DFT results

Experiment gives ZnAl2S4 (Fd-3m) a density of 3.3 g/cm³ (spinel, experimental density). At the r²SCAN level, ZnAl2S4 in Fd-3m shows a G-modulus of 50.7 GPa, a Young's modulus (Y) of 129 GPa, a transverse contraction ratio of 0.27, a density ρ of 3.27 g/cm^3, a bulk modulus of 94.6 GPa and an A_U of 0.99.

At the r²SCAN level, GaGeLa2 in Amm2 shows a G-modulus of 39.7 GPa, a Young's modulus (Y) of 97.5 GPa, a transverse contraction ratio of 0.23, a density ρ of 6.32 g/cm^3, a bulk modulus of 59.3 GPa and an A_U of 0.36.

At the r2SCAN+rVV10 level, C10H14B2CdCl4N2O4 in P-1 shows a G-modulus of 8.0 GPa, a Young's modulus (Y) of 21.4 GPa, a transverse contraction ratio of 0.33, a density ρ of 2.07 g/cm^3, a bulk modulus of 16.7 GPa and an A_U of 7.9.

According to r²SCAN, Ag6AuF12 in P-1 has a G-modulus of 9.2 GPa, a Young's modulus (Y) of 25.8 GPa, a transverse contraction ratio of 0.41, a density ρ of 6.15 g/cm^3, a bulk modulus of 43.8 GPa and an A_U of 2.7.

At the r²SCAN level, La2Sc2Si2N in I4/mmm shows a G-modulus of 58.3 GPa, a Young's modulus (Y) of 142 GPa, a transverse contraction ratio of 0.22, a density ρ of 4.74 g/cm^3, a bulk modulus of 83.3 GPa and an A_U of 0.52.

According to r2SCAN+rVV10, Ag2AuSe4Sn in I-42m has a G-modulus of 9.6 GPa, a Young's modulus (Y) of 27.2 GPa, a transverse contraction ratio of 0.42, a density ρ of 6.63 g/cm^3, a bulk modulus of 54.2 GPa and an A_U of 2.1.

According to r²SCAN, SSc2Se in P63/mmc has a G-modulus of 58.4 GPa, a Young's modulus (Y) of 146 GPa, a transverse contraction ratio of 0.25, a density ρ of 4.41 g/cm^3, a bulk modulus of 98.5 GPa and an A_U of 0.43.

At the r²SCAN level, FeGe2Sc2 in Pbam shows a G-modulus of 68.6 GPa, a Young's modulus (Y) of 168 GPa, a transverse contraction ratio of 0.22, a density ρ of 5.55 g/cm^3, a bulk modulus of 99.0 GPa and an A_U of 0.40.

In the lab, Ir3Si5 (P21/c) shows a density of 10.17 g/cm³ (monoclinic). At the r²SCAN level, Ir3Si5 in P21/c shows a G-modulus of 119 GPa, a Young's modulus (Y) of 298 GPa, a transverse contraction ratio of 0.25, a density ρ of 10.1 g/cm^3, a bulk modulus of 202 GPa and an A_U of 0.14.

At the r²SCAN level, Sc2MgRuC in P4/mmm shows a G-modulus of 79.4 GPa, a Young's modulus (Y) of 197 GPa, a transverse contraction ratio of 0.24, a density ρ of 4.52 g/cm^3, a bulk modulus of 120 GPa and an A_U of 0.89.

According to r2SCAN+rVV10, C2H7NO3S in P21/c has a G-modulus of 10.2 GPa, a Young's modulus (Y) of 26.6 GPa, a transverse contraction ratio of 0.31, a density ρ of 1.82 g/cm^3, a bulk modulus of 20.4 GPa and an A_U of 2.2.

At the r²SCAN level, CoCrFeGe in Imm2 shows a G-modulus of 94.8 GPa, a Young's modulus (Y) of 239 GPa, a transverse contraction ratio of 0.26, a density ρ of 8.43 g/cm^3, a bulk modulus of 168 GPa and an A_U of 1.5.

At the r2SCAN+rVV10 level, ReH7C2O5 in P-1 shows a G-modulus of 10.6 GPa, a Young's modulus (Y) of 26.9 GPa, a transverse contraction ratio of 0.27, a density ρ of 3.70 g/cm^3, a bulk modulus of 19.2 GPa and an A_U of 0.82.

At the r²SCAN level, PtRuZr6 in I4/mmm shows a G-modulus of 44.5 GPa, a Young's modulus (Y) of 119 GPa, a transverse contraction ratio of 0.34, a density ρ of 8.57 g/cm^3, a bulk modulus of 121 GPa and an A_U of 0.53.

According to r²SCAN, Co28Ni in I-43m has a G-modulus of 69.6 GPa, a Young's modulus (Y) of 189 GPa, a transverse contraction ratio of 0.36, a density ρ of 9.01 g/cm^3, a bulk modulus of 218 GPa and an A_U of 0.52.

According to r²SCAN, B2Cs2LaLiO6 in Pbcm has a G-modulus of 25.2 GPa, a Young's modulus (Y) of 65.8 GPa, a transverse contraction ratio of 0.30, a density ρ of 4.59 g/cm^3, a bulk modulus of 55.0 GPa and an A_U of 0.23.

According to r²SCAN, Fe3Ir12Mn in P4/mmm has a G-modulus of 166 GPa, a Young's modulus (Y) of 421 GPa, a transverse contraction ratio of 0.27, a density ρ of 19 g/cm^3, a bulk modulus of 301 GPa and an A_U of 0.54.

At the r²SCAN level, AsGaNi6 in P4/mmm shows a G-modulus of 88.9 GPa, a Young's modulus (Y) of 233 GPa, a transverse contraction ratio of 0.31, a density ρ of 9.31 g/cm^3, a bulk modulus of 208 GPa and an A_U of 0.33.

At the r²SCAN level, Al9MgPd2 in I41/amd shows a G-modulus of 34.3 GPa, a Young's modulus (Y) of 92.0 GPa, a transverse contraction ratio of 0.34, a density ρ of 3.96 g/cm^3, a bulk modulus of 96.2 GPa and an A_U of 0.08.

At the r²SCAN level, CoIr in I41/amd shows a G-modulus of 128 GPa, a Young's modulus (Y) of 332 GPa, a transverse contraction ratio of 0.29, a density ρ of 16.5 g/cm^3, a bulk modulus of 262 GPa and an A_U of 1.1.

At the r²SCAN level, F6MgSn2 in P21/c shows a G-modulus of 7.8 GPa, a Young's modulus (Y) of 18.6 GPa, a transverse contraction ratio of 0.19, a density ρ of 3.73 g/cm^3, a bulk modulus of 8.9 GPa and an A_U of 1.9.

At the r²SCAN level, La3Zn9Ga2 in Immm shows a G-modulus of 30.0 GPa, a Young's modulus (Y) of 78.8 GPa, a transverse contraction ratio of 0.31, a density ρ of 6.92 g/cm^3, a bulk modulus of 69.5 GPa and an A_U of 1.7.

At the r²SCAN level, La6In2CN in Fm-3m shows a G-modulus of 43.6 GPa, a Young's modulus (Y) of 107 GPa, a transverse contraction ratio of 0.22, a density ρ of 6.42 g/cm^3, a bulk modulus of 64.2 GPa and an A_U of 0.03.

According to r2SCAN+rVV10, Sr2AgBiS4 in P2/m has a G-modulus of 27.5 GPa, a Young's modulus (Y) of 71.8 GPa, a transverse contraction ratio of 0.31, a density ρ of 5.23 g/cm^3, a bulk modulus of 61.8 GPa and an A_U of 0.33.

According to r²SCAN, CuNiS4Sb in Imma has a G-modulus of 44.1 GPa, a Young's modulus (Y) of 113 GPa, a transverse contraction ratio of 0.28, a density ρ of 4.77 g/cm^3, a bulk modulus of 85.4 GPa and an A_U of 0.48.

At the r2SCAN+U level, Fe2MgO6Pd in R3 shows a G-modulus of 89.5 GPa, a Young's modulus (Y) of 234 GPa, a transverse contraction ratio of 0.31, a density ρ of 5.45 g/cm^3, a bulk modulus of 200 GPa and an A_U of 0.11.

At the r²SCAN level, InTiZn in P63/mmc shows a G-modulus of 59.3 GPa, a Young's modulus (Y) of 148 GPa, a transverse contraction ratio of 0.24, a density ρ of 7.15 g/cm^3, a bulk modulus of 95.5 GPa and an A_U of 0.15.

At the r²SCAN level, Ga2Mg3Zn2 in Immm shows a G-modulus of 30.0 GPa, a Young's modulus (Y) of 76.9 GPa, a transverse contraction ratio of 0.28, a density ρ of 4.52 g/cm^3, a bulk modulus of 55.2 GPa and an A_U of 1.3.

At the r²SCAN level, Nb2Pt3S8 in Pbam shows a G-modulus of 25.4 GPa, a Young's modulus (Y) of 61.1 GPa, a transverse contraction ratio of 0.20, a density ρ of 6.36 g/cm^3, a bulk modulus of 29.3 GPa and an A_U of 2.0.

According to r2SCAN+rVV10, C12H15N3S2 in Cc has a G-modulus of 5.8 GPa, a Young's modulus (Y) of 14.9 GPa, a transverse contraction ratio of 0.29, a density ρ of 1.44 g/cm^3, a bulk modulus of 11.5 GPa and an A_U of 2.9.

According to r²SCAN, ErIrSn in P-62m has a G-modulus of 47.4 GPa, a Young's modulus (Y) of 127 GPa, a transverse contraction ratio of 0.34, a density ρ of 12.9 g/cm^3, a bulk modulus of 132 GPa and an A_U of 1.0.

At the r²SCAN level, Y5Co2B6 in R-3m shows a G-modulus of 77.1 GPa, a Young's modulus (Y) of 185 GPa, a transverse contraction ratio of 0.20, a density ρ of 5.31 g/cm^3, a bulk modulus of 101 GPa and an A_U of 0.57.